{"formula": "triclinic sodium calcium vanadium nitride (NaCa₃VN₄)", "sg": "P-1, No. 2", "xc": "r²SCAN", "E_f [eV/atom]": -1.1}
{"formula": "triclinic AgGe₂Si₂₁O₄₈", "sg": "P1, No. 1", "xc": "r²SCAN", "E_f [eV/atom]": -2.7}
{"formula": "Cu2CdSiS4", "sg": "Pmn21", "xc": "r²SCAN", "E_f [eV/atom]": -0.6}
{"formula": "orthorhombic BaPt₂Al intermetallic", "sg": "Pnma, No. 62", "xc": "r²SCAN", "E_f [eV/atom]": -0.9}
{"formula": "AgCu2AsTe4", "sg": "I-4", "xc": "r2SCAN+rVV10", "E_f [eV/atom]": 0.0}
{"formula": "La5Ir19P12", "sg": "P-62m", "xc": "PBEsol", "E_f [eV/atom]": -0.8}
{"formula": "tetragonal manganese aluminum silicide (MnAlSi)", "sg": "I4mm, No. 107", "xc": "r²SCAN", "E_f [eV/atom]": -0.3}
{"formula": "orthorhombic Ca₅Ge₂As₆", "sg": "Pbam, No. 55", "xc": "r²SCAN", "E_f [eV/atom]": -1.0}